* SrCr2Se4 (space group Imma): DFT-r2SCAN volume 24.0 Å³/atom